| compound | symmetry | case | method | vacuum work function [eV] | experiment |
|---|---|---|---|---|---|
| AlNi2Pt6 (100) surface | C2/m | 8.1 Å film | N12 | 4.65 | - |
| AlLa2Pd6 | - | (10-10) slab, about 10 Å thick (on the ordered crystal's own axes) | mBEEF | 3.29 | - |
| Y3GaSe2 | Immm | (010) surface, 8.6 Å film | HSE06 | 3.32 | - |
| BiPtS (001) surface | P213 | 12.6 Å film | LDA | 4.77 | - |
| CuP2 (001) surface | P21/c | 10.3 Å film | PBEsol+D3(BJ) | 5.25 | - |
| La3Zn2 (101) surface | I4/mmm | 11.0 Å film | HISS | 3.10 | - |
| AgHfSc (010) surface | Pnma | 9.5 Å film | r²SCAN+D3(BJ)-ATM | 3.35 | - |
| rock salt AsIn (110) surface | - | 8.0 Å film | v2-sregTM | 4.82 | AsIn (F-43m): work function = 4.9 eV (single crystal, (110) face, cleaved facet) |